DFT results

| Crystal | Space group | Case | Functional | Result | experiment |
|---|---|---|---|---|---|
| palladseite (Pd17Se15) | - | - | DFT-r2SCAN | volumetric mass density 8.13 g/cm3; energy relative to the most stable decomposition products -5 meV/atom; E_coh per atom 3.74 eV per atom; DOS at the Fermi level 0.43 per eV per atom | density 8.33 g/cm³ (palladseite, calculated from X-ray cell) |
| orthorhombic AlBa4Si3 | Pmm2, #25 | - | DFT-r2SCAN | volumetric mass density 4.13 g/cm3; energy relative to the most stable decomposition products 26 meV/atom; E_coh per atom 3.68 eV per atom; DOS at the Fermi level 0.31 per eV per atom | - |
| rock-salt manganese(II) oxide | - | - | r2SCAN+U | volumetric mass density 5.38 g/cm3 | density 5.36 g/cm³ (manganosite, specific gravity of mineral) |
| hexagonal NdPdSn | P-62m, #189 | - | DFT-r2SCAN | volumetric mass density 8.87 g/cm3; energy relative to the most stable decomposition products -73 meV/atom; DOS at the Fermi level 0.32 per eV per atom | - |
| cubic BRh3U | Pm-3m, #221 | - | DFT-r2SCAN | volumetric mass density 12.44 g/cm3; energy relative to the most stable decomposition products 12 meV/atom; E_coh per atom 6.28 eV per atom; DOS at the Fermi level 0.77 per eV per atom | - |
| Sc3SbSe2 | C2/c | - | DFT-PBEsol | volumetric mass density 5.41 g/cm3; energy relative to the most stable decomposition products 37 meV/atom; DOS at the Fermi level 0.50 per eV per atom | - |
| WMoNiP3 | C2/m | - | DFT-r2SCAN | volumetric mass density 8.52 g/cm3; energy relative to the most stable decomposition products 66 meV/atom; E_coh per atom 5.24 eV per atom; DOS at the Fermi level 0.41 per eV per atom | - |
| hexagonal Rh6Sb4Y | P-6m2, #187 | - | DFT-r2SCAN | volumetric mass density 9.97 g/cm3; energy relative to the most stable decomposition products -9 meV/atom; E_coh per atom 4.90 eV per atom; DOS at the Fermi level 0.50 per eV per atom | - |
| zinc-blende titanium carbide | - | - | DFT-r2SCAN | volumetric mass density 3.79 g/cm3; E_coh per atom 6.46 eV per atom | TiC (Fm-3m): cohesive energy 328 kcal/mol; TiC (face centered cubic, Fm-3m): density 4.92 g/cm³ |
| NaSi2N3 | Cmc21 | - | DFT-r2SCAN | volumetric mass density 3.18 g/cm3; energy relative to the most stable decomposition products -132 meV/atom; E_coh per atom 5.35 eV per atom | - |
| orthorhombic AsS6Sb3 | Pmc21, #26 | - | r2SCAN+D4 | volumetric mass density 4.34 g/cm3; energy relative to the most stable decomposition products 21 meV/atom | - |
| hexagonal Se36SnW17 | P-6m2, #187 | - | r2SCAN+rVV10 | volumetric mass density 8.91 g/cm3; energy relative to the most stable decomposition products 64 meV/atom; E_coh per atom 5.05 eV per atom | - |
| ordered inverse spinel zinc orthostannate | P4122, #91 | - | DFT-r2SCAN | volumetric mass density 6.40 g/cm3; energy relative to the most stable decomposition products 6 meV/atom; E_coh per atom 4.21 eV per atom | Zn2SnO4 (spinel, Fd-3m): density 6.393 g/cm³ (X-ray density) |
| cubic La32N31Se | Pm-3m, #221 | - | DFT-r2SCAN | volumetric mass density 6.79 g/cm3; energy relative to the most stable decomposition products 24 meV/atom; E_coh per atom 5.86 eV per atom; DOS at the Fermi level 0.08 per eV per atom | - |
| CaGe2O5 | P-1 | - | DFT-r2SCAN | volumetric mass density 4.85 g/cm3; energy relative to the most stable decomposition products -11 meV/atom; E_coh per atom 5.29 eV per atom | CaGe2O5 (phase not stated): density 4.86 g/cm³ |
| orthorhombic Li2O6SnTe | Pnn2, #34 | - | DFT-r2SCAN | volumetric mass density 5.41 g/cm3; energy relative to the most stable decomposition products -10 meV/atom; E_coh per atom 4.32 eV per atom | - |
| FePd5 | Cmmm | - | DFT-r2SCAN | volumetric mass density 11.15 g/cm3; energy relative to the most stable decomposition products -4 meV/atom; E_coh per atom 4.32 eV per atom; DOS at the Fermi level 0.69 per eV per atom | - |
| La3Ni2B2N3 | I4/mmm | - | DFT-r2SCAN | volumetric mass density 7.06 g/cm3; energy relative to the most stable decomposition products 12 meV/atom; E_coh per atom 5.92 eV per atom; DOS at the Fermi level 0.35 per eV per atom | density 6.942 g/cm³ (tetragonal, calculated from X-ray cell) |
| Fe8Al3 | R-3m | - | r2SCAN+rVV10 | volumetric mass density 6.62 g/cm3; energy relative to the most stable decomposition products 25 meV/atom; E_coh per atom 4.77 eV per atom; DOS at the Fermi level 0.71 per eV per atom | - |
| rhombohedral Fe53Ni | R32, #155 | - | DFT-r2SCAN | volumetric mass density 7.61 g/cm3; energy relative to the most stable decomposition products 144 meV/atom; E_coh per atom 4.53 eV per atom; DOS at the Fermi level 0.50 per eV per atom | - |
| triclinic C20F28MgN2 | P-1, #2 | - | r2SCAN+rVV10 | volumetric mass density 2.39 g/cm3; energy relative to the most stable decomposition products 309 meV/atom; E_coh per atom 4.95 eV per atom | - |
| monoclinic niobium triselenide (NbSe3) | P21/m, #11 | - | r2SCAN+rVV10 | volumetric mass density 6.41 g/cm3; energy relative to the most stable decomposition products 29 meV/atom; E_coh per atom 4.49 eV per atom; DOS at the Fermi level 0.29 per eV per atom | NbSe3 (monoclinic, Pm): density 6.406 g/cm³ |
| rhombohedral O6SbY3 | R-3, #148 | - | DFT-r2SCAN | volumetric mass density 5.29 g/cm3; energy relative to the most stable decomposition products 192 meV/atom; E_coh per atom 6.31 eV per atom | - |
| cubic CeSn3 | Pm-3m, #221 | - | r2SCAN+rVV10 | volumetric mass density 7.97 g/cm3; energy relative to the most stable decomposition products -20 meV/atom; E_coh per atom 4.26 eV per atom; DOS at the Fermi level 0.65 per eV per atom | - |
| monoclinic SSe2Zr | P21/m, #11 | - | r2SCAN+rVV10 | volumetric mass density 5.13 g/cm3; energy relative to the most stable decomposition products -14 meV/atom; E_coh per atom 4.95 eV per atom | - |
| Sc3TiO | Pm-3m | no spin | r2SCAN+rVV10 | volumetric mass density 3.79 g/cm3; E_coh per atom 5.25 eV per atom; DOS at the Fermi level 1.825 per eV per atom | - |
| tetragonal SiVZr | P4/nmm, #129 | - | DFT-r2SCAN | volumetric mass density 5.78 g/cm3; energy relative to the most stable decomposition products -68 meV/atom; E_coh per atom 5.82 eV per atom; DOS at the Fermi level 0.43 per eV per atom | - |
| C5H3NI2 | Fmm2 | - | r2SCAN+rVV10 | volumetric mass density 3.16 g/cm3; energy relative to the most stable decomposition products 356 meV/atom; E_coh per atom 4.70 eV per atom | - |
| monoclinic AlBeH5 | P21, #4 | - | DFT-r2SCAN | volumetric mass density 1.10 g/cm3; energy relative to the most stable decomposition products 13 meV/atom; E_coh per atom 2.79 eV per atom | - |
| cubic NPd32 | P-43m, #215 | spin-paired calculation | DFT-r2SCAN | volumetric mass density 11.61 g/cm3; E_coh per atom 4.07 eV per atom; DOS at the Fermi level 1.863 per eV per atom | - |
| A15 V3Si | Pm-3n | - | r2SCAN+rVV10 | volumetric mass density 5.91 g/cm3; energy relative to the most stable decomposition products -39 meV/atom; E_coh per atom 5.42 eV per atom; DOS at the Fermi level 1.21 per eV per atom | density 5.74 g/cm³ (specific gravity) |
| orthorhombic Au5Nd2Zn5 | Pmmm, #47 | - | DFT-r2SCAN | volumetric mass density 11.70 g/cm3; energy relative to the most stable decomposition products 17 meV/atom; DOS at the Fermi level 0.49 per eV per atom | - |